Compound & Space group & Functional & Remark & Result \\
\hline
ScWMoO$_6$ (scandium tungsten molybdenum oxide) & P$\bar{3}$1c & r2SCAN+U & - & electron effective mass 1.50 m_e \\
Cu$_4$MnS$_4$ (copper manganese sulfide) & I$\bar{4}$2m & r2SCAN & - & nearest neighbours (Cu–S) 2.29 Å; nearest neighbours (Mn–S) 2.30 Å \\
Rb2KAgF5 & C2/m & r2SCAN & - & energy above hull 67 meV/atom; cohesive energy 3.44 eV/atom; density 3.94 g/cm³ \\
Sr-Au-Sn compound SrAu$_2$Sn & Pnma & r2SCAN & - & width of hyperbolic range 0.00 eV; mean interband ε2 from 800 to 2500 nm 32 \\
Ti6Co2Rh & Immm & r2SCAN & - & formation energy -0.3 eV/atom \\
Cr$_4$WF$_{12}$ (chromium tungsten fluoride) & I4/mmm & r2SCAN+U & - & energy above hull 239 meV/atom; density 4.04 g/cm³ \\
Y-Mg-Ag compound Y$_5$Mg$_4$Ag & P4/mmm & r2SCAN & metallic, and in good metals electrons carry most of the heat & bulk over shear modulus 1.90; longitudinal sound speed 4.49 km/s; transverse sound speed 2.50 km/s; mean sound speed 2.78 km/s; Debye temperature 277 K; minimum lattice thermal conductivity 0.59 W/(m K) \\
Ti10Si3As3 & P-62m & r2SCAN & - & formation energy -0.9 eV/atom \\